Computed values

With r2SCAN+rVV10, we obtain for trimethylaluminium adsorbed on a full inhibitor layer of aniline (bound by aniline → C6H6N* + ½ H2; 2.0 per nm²) on W (110), bare (in-plane cell area 1.48 nm²) (remark: not checked against measurements) a molecular adsorption energy (negative if bound) of -1.50 eV.
With r2SCAN+rVV10, we obtain for MoCl5 adsorbed on a full inhibitor layer of trichloro(propyl)silane (bound by Si(nPr)Cl3 → SiC3H7* + 3 Cl*; 2.0 per nm²) on bare Mo(110) (1.54 nm² cell) (remark: not checked against measurements; the inhibitors move aside, over an unknown barrier) a molecular adsorption energy (negative if bound) of -2.34 eV.
Calculations on H2 adsorbed on a full inhibitor layer of bis(dimethylamino)dimethylsilane (bound by SiMe2(NMe2)2 + H* → SiC4H12N* + C2H7N; 1.8 per nm²) on amorphous Al2O3 surface with an OH density of 7.2 nm⁻² (in-plane cell area 1.11 nm²) with rev-vdW-DF2//r2SCAN+rVV10 (remark: r2SCAN+rVV10 missed its lab check on layers' densities and losses; one patch of a glass that a learned potential made; the slab has a lower form) yield a molecular adsorption energy (negative if bound) of -0.07 eV.
With r2SCAN+rVV10, we obtain for HfCl4 adsorbed on α-cristobalite SiO2(101) with 4.9 NH2 per nm² (1.63 nm² cell) (remark: not checked against measurements; the slab has a lower form; the surface is metastable, as it has a lower form) a molecular adsorption energy (negative if bound) of -1.72 eV.
With r2SCAN+rVV10, we obtain for aniline adsorbed on bare NiAl(110) surface (in-plane cell area 0.92 nm²) (remark: not checked against measurements) a molecular adsorption energy (negative if bound) of -1.09 eV.
Calculations on MoO2Cl2 adsorbed on a full inhibitor layer of hexamethyldisilazane (bound by SiMe3(NHSiMe3) → Si2C6H18N* + ½ H2; 1.7 per nm²), less one molecule per cell, on bare TiN(100) surface (in-plane cell area 1.78 nm²) with r2SCAN+rVV10 (remark: not checked against measurements; its electronic state is in doubt) yield a molecular adsorption energy (negative if bound) of -5.02 eV.
With rev-vdW-DF2//r2SCAN+rVV10, we obtain for tris(acetylacetonato)ruthenium adsorbed on amorphous Si3N4 with surface densities of 4.3 NH2 and 4.3 NH per nm² (in-plane cell area 2.33 nm²) (remark: not checked against measurements; one patch of a glass that a learned potential made; the slab has a lower form) a molecular adsorption energy (negative if bound) of -0.99 eV.
With optB88-vdW//r2SCAN+rVV10, we obtain for HfCl4 adsorbed on a full inhibitor layer of butylphosphonic acid (bound by BuPO3H2 + OH* → PC4H10O3* + H2O; 4.7 per nm²), less one molecule per cell, on amorphous Ta2O5 surface with an OH density of 4.7 nm⁻² (in-plane cell area 1.27 nm²) (remark: not checked against measurements; includes a rearrangement of the surface; one patch of a glass that a learned potential made; the reference layer relaxed to a lower form; the slab has a lower form) a molecular adsorption energy (negative if bound) of -1.65 eV.
With HSE06-D3(BJ)//r2SCAN+rVV10, we obtain for (cyclopentadienyl)tris(dimethylamido)hafnium adsorbed on a full inhibitor layer of bis(dimethylamino)dimethylsilane (bound by SiMe2(NMe2)2 + H* → SiC4H12N* + C2H7N; 1.7 per nm²), less one molecule per cell, on amorphous HfO2 surface with an OH density of 6.7 nm⁻² (in-plane cell area 1.19 nm²) (remark: not checked against measurements; one patch of a glass that a learned potential made) a molecular adsorption energy (negative if bound) of -1.70 eV.
With optB88-vdW//r2SCAN+rVV10, we obtain for PH3 adsorbed on H/Si(110) (1 H on each first-layer Si) (in-plane cell area 1.25 nm²) (remark: not checked against measurements) a molecular adsorption energy (negative if bound) of -0.21 eV.
Calculations on (cyclopentadienyl)tris(dimethylamido)hafnium adsorbed on a full inhibitor layer of 1,3-dimethylimidazol-2-ylidene (bound by IMe → C5H7N2* + ½ H2; 3.8 per nm²), less one molecule per cell, on Ru (0001), bare (in-plane cell area 1.57 nm²) with r2SCAN+rVV10 (remark: not checked against measurements) yield a molecular adsorption energy (negative if bound) of -1.15 eV.
With r2SCAN+rVV10, we obtain for MoO2Cl2 adsorbed on a full inhibitor layer of butanethiol (bound by BuSH + OH* → C4H9S* + H2O; 4.1 per nm²) on a-WO3 with 4.1 OH/nm² (W native oxide model) (in-plane cell area 1.46 nm²) (remark: not checked against measurements; one patch of a glass that a learned potential made) a molecular adsorption energy (negative if bound) of -0.80 eV.
With HSE06-D3(BJ)//r2SCAN+rVV10, we obtain for bis(tert-butylimido)bis(dimethylamido)molybdenum adsorbed on amorphous TiO2 surface with an OH density of 4.1 nm⁻² (in-plane cell area 1.46 nm²) (remark: not checked against measurements; one patch of a glass that a learned potential made) a molecular adsorption energy (negative if bound) of -1.82 eV.
Calculations on H2O adsorbed on a full inhibitor layer of aniline (bound by aniline + OH* → C6H6N* + H2O; 2.3 per nm²) on hydroxylated m-ZrO2(-111) with 4.5 × 10¹⁴ bridging OH/cm² (in-plane cell area 1.33 nm²) with rev-vdW-DF2//r2SCAN+rVV10 (remark: r2SCAN+rVV10 missed its lab check on layers' densities and losses) yield a molecular adsorption energy (negative if bound) of -0.83 eV.
Calculations on trimethylaluminium adsorbed on a full inhibitor layer of acetic acid (bound by AcOH → C2H3O2* + ½ H2; 6.7 per nm²), less one molecule per cell, on Cu (111), bare (in-plane cell area 1.48 nm²) with r2SCAN+rVV10 (remark: not checked against measurements; the inhibitors move aside, over an unknown barrier) yield a molecular adsorption energy (negative if bound) of -1.25 eV.
With r2SCAN+rVV10, we obtain for MoCl5 adsorbed on a full inhibitor layer of ethanol (bound by EtOH + OH* → C2H5O* + H2O; 5.6 per nm²) on Cu2O(100) with 5.6 bridging OH per nm² (a model of copper's native oxide) (1.43 nm² cell) (remark: not checked against measurements; the adsorbed precursor is ionized, so this holds only at about one per cell) a molecular adsorption energy (negative if bound) of -1.11 eV.